rev-vdW-DF2 run on 1T-tin(IV) selenide (P-3m1) finished: average electron effective mass = 0.26 mₑ; vs measured: electron mass 2.9 m_e (trigonal, density-of-states)
PBEsol run on magnesium metastannate (MgSnO3) (P4mm) finished: average electron effective mass = 0.20 mₑ
PBE run on Ba3HfSn2O9 (Cmmm) finished: average electron effective mass = 0.27 mₑ
PBE+D3(BJ) run on Ga2SeS (P3m1), -1.5% biaxial strain in the (0001) plane finished: average electron effective mass = 0.51 mₑ
PBEsol run on PZT 50/50 (Pb2ZrTiO6) (I4/m), +3% equibiaxial strain in (001), other strain components zero (remark: doubtful) finished: average electron effective mass = 0.82 mₑ
PBE run on Li2TaNbO6 (R-3) finished: average electron effective mass = 0.63 mₑ
PBE run on Sr2CP2Cl2 (C2/m), -3% biaxial strain in the (001) plane, other dimensions held finished: average electron effective mass = 2.45 mₑ
WC run on MgCd2HgTe4 (Cm), -2.4% uniaxial deformation along [001] finished: average electron effective mass = 0.07 mₑ
PBE run on NaSnP (P63mc), biaxial ε_∥ = +1%, (10-10) plane finished: average electron effective mass = 0.28 mₑ
r²SCAN+rVV10 run on ordered Sc0.8In0.2N (C2/m) finished: average electron effective mass = 0.42 mₑ
PBE+D4 run on antimony(III) oxide (Sb2O3) (Fdd2), at the lattice parameters of Au2O3 finished: average electron effective mass = 0.27 mₑ
PBEsol run on Bi2InGaO6 (P-6m2) finished: average electron effective mass = 0.38 mₑ